We ran AK13 on PbZr₂HfO₈ in I4̄2m, #121 and found that its electron effective mass is 1.10 m_e.
We ran DFT-PBEsol on ScBiSbInO₆ in R3, #146 and found that its electron effective mass is 0.75 m_e.